Computed values

formula	system	method	remark	¹¹⁵In nuclear quadrupole coupling constant (C_Q) [MHz]
a-InGaO (In:Ga = 2:1)	In atom (bonded to 6 O; 3.40 Å from the defect) at an O vacancy (charge 0; the missing O was bonded to 2 In and 1 Ga; nearest metals Ga at 1.5 Å, In at 1.9 Å, In at 2.4 Å, In at 3.2 Å and Ga at 3.3 Å)	HSE06 on r²SCAN geometries	such values missed their lab check, which had only other elements; a learned potential made the glass; the sign means little, as η is near 1	-164
a-InZnO (In:Zn = 5:1)	In atom (bonded to 6 O; 3.78 Å from the defect) at an O vacancy (charge +2; the missing O was bonded to 3 In; nearest metals In at 2.1 Å, In at 2.1 Å, In at 2.7 Å, Zn at 3.0 Å and In at 3.8 Å)	HSE06 on r²SCAN geometries	such values missed their lab check, which had only other elements; a learned potential made the glass	155
amorphous InGaZnO_x (In/Ga/Zn molar ratio 2/3/1)	In atom (bonded to 6 O at 2.08 to 2.28 Å), melt-quench model no. 3, without defects	HSE06 on r²SCAN geometries	such values missed their lab check, which had only other elements; a learned potential made the glass	243
a-InZnO (In:Zn = 2:1)	In atom (bonded to 5 O; 3.91 Å from the defect) at interstitial H (charge -1; as H on metal; nearest metals Zn at 1.7 Å, In at 2.1 Å, In at 3.0 Å, Zn at 3.3 Å and In at 3.9 Å)	HSE06 on r²SCAN geometries	such values missed their lab check, which had only other elements; a learned potential made the glass; usually not the lowest form at this charge	-184